Calculated properties

r2SCAN run on ordered Ba₂.₅Sr₀.₅Zn₂ [No. 123] finished: imaginary part of the interband dielectric function at 0.5 eV = 67, imaginary part of the interband dielectric function at 0.75 eV = 37, imaginary part of the interband dielectric function at 1 eV = 27, imaginary part of the interband dielectric function at 1.25 eV = 19, imaginary part of the interband dielectric function at 1.5 eV = 13, imaginary part of the interband dielectric function at 2 eV = 10
r2SCAN+U run on CaCoSe₂O₈ [No. 148] finished: in-plane (ab) electron effective mass = 0.46 m_e, electron effective mass along c = 0.58 m_e
r2SCAN run on Pu3MgAu4 [Pmmm] finished: Pu-projected spin moment magnitude from a calculation with spin-orbit coupling = 5.09 μ_B
r2SCAN run on SrAl2S4 [Cccm] finished: C44 = 18.3 GPa, C55 = 23.3 GPa, C66 = 27.4 GPa
HSE06 run on PaLiCsS₃ [No. 63] finished: computed band gap = 2.31 eV
r2SCAN run on SnGaRu₂Sc₄ [No. 166] finished: imaginary part of the interband dielectric function at 3 eV = 17, imaginary part of the interband dielectric function at 5 eV = 9.5
r2SCAN+rVV10 run on PtRbCsTe₂ [No. 44] finished: hole effective mass along b = 0.78 m_e, hole mass along the a-axis = 0.87 m_e, c-axis hole effective mass = 4.0 m_e
r2SCAN run on Fe₃MnV₄ [No. 123] finished: Mn local moment = 2.93 μ_B
r2SCAN run on AgNi₂La₂ [No. 127] (remark: metallic, and in good metals electrons carry most of the heat) finished: K/G = 4.41, longitudinal sound velocity = 3.30 km/s, S-wave velocity V_S = 1.38 km/s, Debye velocity = 1.56 km/s, θ_D = 166 K, minimal lattice thermal conductivity (k_min) = 0.43 W/(m K)
r2SCAN shifted to the HSE06 gap run on monoclinic CoAs₂ finished: static index of refraction (electronic only) = 5.13, high-frequency relative permittivity = 26.3, optical constant n at 589 nm = 5.06, long-wavelength birefringence = 0.216, birefringence at 589 nm = 0.610, direct-transition absorption onset at α = 1 × 10⁴ cm⁻¹ = 0.81 eV
r2SCAN run on MgScHfS4 [Imma] finished: magnesium electric field gradient (V_zz) = -0.12 ×10²¹ V/m², asymmetry parameter of the electric field gradient at Mg = 0.14, magnitude of the Mg quadrupole coupling constant = 0.572 MHz, max. NQR freq. (Mg) = 0.171 MHz, scandium electric field gradient (V_zz) = 0.42 ×10²¹ V/m², asymmetry parameter of the electric field gradient at Sc = 0.93
r2SCAN run on AgTiMoO6 [P1] finished: Ag 4d electron count per atom (filled states) = 9.4, centroid of the occupied Ag 4d PDOS (E_VBM = 0) = -2.82 eV, Ti 3d electron count per atom (filled states) = 2.0, centroid of the occupied Ti 3d PDOS (E_VBM = 0) = -3.48 eV, Mo 4d electron count per atom (filled states) = 3.3, centroid of the occupied Mo 4d PDOS (E_VBM = 0) = -4.90 eV
r2SCAN run on AlCu₂Sc [No. 225] finished: Sc 3d partial density of states at the Fermi level per eV per Sc atom = 0.69, Cu 3d partial density of states at the Fermi level per eV per Cu atom = 0.11, Al 3p partial density of states at the Fermi level per eV per Al atom = 0.33
r2SCAN+U run on Ba4TiRe2O12 [R-3m] finished: computed E_gap with SO coupling = 0.00 eV
r2SCAN run on CrFe4Pd [F-43m] finished: DOS(E_F) = 0.53 per eV per atom
r2SCAN run on Rh₁₇Ge₂₂ [No. 122] finished: enthalpy of formation = -0.47 eV per atom
r2SCAN+rVV10 run on TlCsCl₃ [No. 87] finished: minimum thallium–chlorine bond distance d_min = 2.60 Å, minimum cesium–chlorine bond distance d_min = 3.55 Å
r2SCAN run on Rh3AgZn4 [P4/mmm] finished: bulk modulus B = 172 GPa
r2SCAN run on Ag2AuBi [P4/mmm] finished: enthalpy of formation = 0.08 eV per atom
r2SCAN run on CuSeF [No. 10] finished: average Cu Bader charge = 0.89 e, average Se Bader charge = -0.14 e, average F Bader charge = -0.75 e
r2SCAN run on In₃Rh₄Y [No. 123] finished: imaginary part of the interband dielectric function at 0.5 eV = 55, imaginary part of the interband dielectric function at 0.75 eV = 32, imaginary part of the interband dielectric function at 1 eV = 24, imaginary part of the interband dielectric function at 1.25 eV = 23, imaginary part of the interband dielectric function at 1.5 eV = 23, imaginary part of the interband dielectric function at 2 eV = 20
r2SCAN shifted to the HSE06 gap run on Ga₂SrAs₂O₇ [No. 155] finished: direct-transition absorption onset at α = 1 × 10⁴ cm⁻¹ = 5.52 eV, computed E_onset − E_g = 0.14 eV, direct-transition absorption onset at α = 10 × 10⁴ cm⁻¹ = 5.53 eV, 589 nm absorption coefficient due to k-conserving transitions = 0.00 per μm, ideal PCE at 0.5 μm absorber thickness (direct transitions only) = 0.0 %
r2SCAN + spin-orbit coupling run on TiRb₂I₄Br₂ [No. 12] finished: spin splitting of the valence band = 0.00 meV, linear-in-k valence-band spin-splitting parameter = 0.00 eV Å, conduction-band spin splitting = 0.00 meV, conduction-band spin-splitting coefficient α = 0.00 eV Å
HSE06 run on C₁₂H₁₅Cl₃NO₅P [No. 4] finished: computed band gap = 5.21 eV